First-principles data

Compound & Symmetry & Case & Theory & Remark & Result \\
\hline
Si0.5Ge0.5(100)-(2×1), with one H on each dimer atom & - & etch step (*Ge)(*Si)(*SiH)GeF + HF(g) + H2O(g) → (*Ge)(*Si)GeF2 + *SiH2 + H2O(g) (HF breaking the Ge-Si dimer bond, with H2O as the proton's relay), at the Ge that starts bonded to F at 1.77, Si at 2.40, Si at 2.46 and Ge at 2.44 Å, whose 2.46 Å bond breaks, 1.22 nm² cell & r²SCAN+rVV10 & one random arrangement of the alloy & interatomic distance between the newly bonded Ge and F atoms in the product 1.75 Å; interatomic distance between the newly bonded Si and H atoms in the product 1.48 Å \\
(101) surface of α-cristobalite SiO2 with 4.9 Q³ silanols/nm² & - & band of the Si-O stretch of OH bonded to Si (mixed with the bend of OH bonded to Si; motion of the slab's own bonds; 8 modes per cell) at the reacting site before the step O-H* + SiMe3Cl → O-SiMe2Cl* + CH4, cell covering 1.6 square nanometres & PBEsol & - & average length of the stretching bonds 1.641 Å \\
CdF2(111) surface & - & reaction Cd(HCOO)* + F* → Cd vacancy + CdF(HCOO)(g) at a top Cd atom (originally bonded to 7 F), simulation cell with a 1.50 nm² cross-section parallel to the surface & ωB97M-V//r²SCAN+rVV10 & not checked against measurements; a state may be metastable & energy change on desorption of the etch product 4.62 eV \\
cubic BAs & F-43m & interstitial Co, charge +1, 2 unpaired electrons & HSE06 & from a small supercell, whose images affect the defect strongly & Co–B distance to the 4 nearest B neighbors 2.12 Å; harmonic cobalt–boron stretch constant for the 4 closest boron atoms 3.4 eV/Å²; Co–As distance to the 6 nearest As neighbors 2.47 Å; harmonic cobalt–arsenic stretch constant for the 6 closest arsenic atoms 4.8 eV/Å² \\
clean InN(10-10) & - & reaction N2H4(g) → N2H3* + H* (dissociative adsorption; N2H3 goes to the In atom and H to the N atom) at two bonded surface atoms (bare In and bare N), 1.61 nm² cell & r²SCAN+rVV10 & - & ΔZPE‡ (transition state minus adsorbed state) -0.12 eV; ZPE(TS) − ZPE(separated reactants) -0.05 eV; ΔZPE_ads before reaction 0.06 eV; zero-point vibrational energy (ZPVE) correction to the reaction energy of the product relative to the separated reactants 0.05 eV \\
bare anatase TiO2(101) & - & reaction N2H4 → NHNH2* + H* (dissociative adsorption), 1.16 nm² cell & transition-state theory on HSE06-D3(BJ)//r²SCAN+rVV10 & r2SCAN+rVV10 missed its lab check on barriers; a higher saddle may lie on the way & log10(r/s⁻¹) per free site from the gas at 1 Torr and 400 °C 2.8; log_10 k(100 °C) for barrier crossing by the adsorbed reactant (k in s⁻¹) -2.6; log_10 k(200 °C) for barrier crossing by the adsorbed reactant (k in s⁻¹) 0.5; log_10 k(300 °C) for barrier crossing by the adsorbed reactant (k in s⁻¹) 2.5; log_10 k(400 °C) for barrier crossing by the adsorbed reactant (k in s⁻¹) 3.9 \\
a free-standing (111) film of 10 cation layers cut from polar orthorhombic (Pca21) HfO2 & - & polar axis c, bare & r²SCAN+rVV10 & not checked against measurements; the k-mesh can miss a band edge & ionization energy (IE) of the surface toward which the polarization points 2.59 eV; ionization energy (IE) at the face with negative polarization charge 7.25 eV; depth of the conduction band minimum below the vacuum level of the positive polar face 2.20 eV; EA (negative polar face) 6.86 eV; calculated band gap Eg (counting any surface states) 0.39 eV \\
4H-SiC & - & N on the C site adjacent to S on the C site, 4H polytype, charge 0, spin 1/2, on the hexagonal site of C and the quasi-cubic site of C, about Cs symmetry, nucleus: S with 4 Si at 2.15 to 2.46 Å, part of the defect, 2.33 Å from the atom with the most spin & DD-PBE0 on HSE06 geometries & probably depends on the cell's size & ³³S nuclear quadrupole coupling constant 7.72 MHz; site spin magnetisation (Voronoi-cell integration) 0.020 electrons \\